1. ThOF2 in Pmmn: DFT-HSE06 (remark: without LO-TO splitting) top optical phonon 556 cm⁻¹
2. KNaCdTe2 in I-4m2, #119: DFT-HSE06 energy of formation -0.9 eV per atom
3. lithium aluminum diselenide in I-42d, #122, cell parameters taken from LiAlS2: DFT-r2SCAN lowest optical phonon at the zone centre (negative if imaginary) 71.10 cm⁻¹, mean electronic relative permittivity 4.831, long-wavelength refractive index (mean over directions) 2.198, birefringence (extraordinary less ordinary index) 0.021
4. TiSi4C5 in I-4, #82: GFN1-xTB (tight binding) volume 11 Å³ per atom